First-principles data

| Compound | Symmetry | System | Theory | Result |
|---|---|---|---|---|
| CrCsICl2 | No. 132 | - | r2SCAN+U | energy of formation -1.48 eV per atom |
| Be2Ni2Nb | No. 139 | - | r2SCAN | energy of formation -0.23 eV per atom |
| SnCu2Ti2 | No. 127 | - | r2SCAN | volume 15.6 Å³ per atom |
| MoCrO4 | No. 12 | - | r2SCAN+U | density 5.64 g/cm³ |
| BeLi3F5 | No. 4 | - | r2SCAN | calculated band gap 8.61 eV |
| Be3CO2N2 | P-4m2 | - | PBE | net moment 0.00 μB per atom |
| Rb2NaAu3Bi2 | C2/m | - | r2SCAN+rVV10 | volume 30.0 Å³ per atom |
| Ir2ScB | No. 227 | spin-paired calculation | r2SCAN | density 12.29 g/cm³; cohesive energy 6.24 eV/atom; states at Fermi level 0.63 per eV per atom |